DFT results

crystal, space group, system, method, calculated E_gap [eV]
Zn₂Au₂La, I4/mmm, +0.5% strain applied along the [001] axis, HISS+SOC, 0.00
CdAu2Ag6Zn3, C2/m, -, DFT (LDA), 0.00
MgCaAuAg, F-43m, -, hybrid DFT (HSE06), 0.00
Mg₂Hg₂S₃Se, Pmm2, with the lattice vectors of Cd₂Mg₂S₃Se, GW (G0W0@r2SCAN), 1.96
Sc2InGaN4, Cmmm, -, DFT-PBEsol, 0.60
Ge₂Y₂S₅, P-3m1, -, DD-r2SCANH, 1.51
HfPt2Ag, I4/mmm, -, hybrid DFT (HSE06), 0.00
KNaTeBr6, P312, +0.5% uniaxial strain along [11-20], DFT (r2SCAN), 2.84